First-principles data

Fe$_7$Ge$_4$ [Cmcm] by r²SCAN -> 3d orbital population per Fe atom (occupied states) 6.8, occupied Fe 3d band center relative to the Fermi level -2.87 eV, 4s orbital population per Ge atom (occupied states) 1.5, occupied Ge 4s band center relative to the Fermi level -9.81 eV, 4p orbital population per Ge atom (occupied states) 3.2, occupied Ge 4p band center relative to the Fermi level -4.39 eV
Ba2Si3 [Cmcm] by r²SCAN -> distance between nearest silicon atoms 2.36 Å, Ba–Si nearest-neighbor distance 3.43 Å
InNiO$_6$Sr$_3$ [C2/c] by r²SCAN+U -> Ni–O nearest-neighbor distance 1.92 Å, In–O nearest-neighbor distance 2.15 Å, Sr–O nearest-neighbor distance 2.48 Å
TiW2 [P-3m1] by r²SCAN -> ρλ along the worst axis 9.86 ×10⁻¹⁶ Ω m²
LaY$_3$ [R$\bar{3}$m] by r²SCAN -> 5d orbital population per La atom (occupied states) 2.5, occupied La 5d band center relative to the Fermi level -1.07 eV, 4f orbital population per La atom (occupied states) 0.1, occupied La 4f band center relative to the Fermi level -0.59 eV, 4d orbital population per Y atom (occupied states) 1.9, occupied Y 4d band center relative to the Fermi level -0.93 eV
Al10Si2O19 [Cmc21] by r²SCAN -> 3p orbital population per Al atom (occupied states) 0.7, normalized first moment of the occupied Al 3p projected density of states about the VBM -4.47 eV, 3p orbital population per Si atom (occupied states) 0.9, normalized first moment of the occupied Si 3p projected density of states about the VBM -6.16 eV, 2p orbital population per O atom (occupied states) 5.2, normalized first moment of the occupied O 2p projected density of states about the VBM -3.68 eV
Mg2Ag4In3 [R-3m] by r²SCAN -> Fermi-level density of states 0.22 per eV per atom
BaLaMgO$_6$Ta [F$\bar{4}$3m] by HSE06 -> calculated direct band gap 5.10 eV, bandgap calculated with spin–orbit coupling (SOC) 5.06 eV, calculated spin-orbit-corrected direct band-gap energy 5.06 eV
BaSb [P$\bar{6}$2m] by r²SCAN+rVV10 -> m*$_{DOS}$ (electrons) 0.54 m₀, 300 K effective density of conduction-band states N$_C$ 1e+19 cm^-3, splitting between the lowest and second-lowest conduction bands 0.24 eV, valence-band hole effective mass 0.74 m₀, hole DOS mass m$_{dh}$ 1.2 m₀, effective density of states at the valence band edge at 300 K 3.2e+19 cm^-3
N$_6$YZr$_5$ [C2/m] by r²SCAN -> mean net atomic charge of Y from Bader analysis 1.81 e, mean net atomic charge of Zr from Bader analysis 2.01 e, mean net atomic charge of N from Bader analysis -1.97 e
AlAuMg$_2$ [P6$_3$/mmc] by r²SCAN -> Fermi-level density of states g(E$_F$) in the presence of SOC 0.22 per eV per atom
Tb3FeAlS7 [P63] by r²SCAN -> largest sphere-integrated spin magnetic moment (4f moments omitted) 3.33 μ_B, average spin splitting within 1 eV below the valence band maximum 0.018 eV, mean spin splitting ⟨ΔE$_s$⟩ of the empty bands (lowest 1 eV) 0.008 eV